Sr₄Pd₂Bi₅ (No. 10)
functional: r²SCAN+rVV10
total DOS at the Fermi energy calculated with SOC: 0.38 per eV per atom